Formula	Symmetry	Case	Theory	Remark	γ<sub>surf</sub> [J/m2]
Ru	Fm-3m	(001) surface, 13.2 Å film	PET-OMat-S (machine-learned potential)	-	3.0
(11-20)-oriented 15R-ZnS surface	R3m	7.6 Å thick layer	DFT-LDA	doubtful: it includes the strain energy of another functional's geometry	0.6
(010)-oriented PtGe<sub>2</sub> surface	Pnnm	6.2 Å thick layer	SevenNet-0 (machine-learned potential)	-	0.8
(110)-oriented AuLi<sub>3</sub> surface	Fm-3m	8.8 Å thick layer	MACE-MPA-0 (machine-learned potential)	-	0.5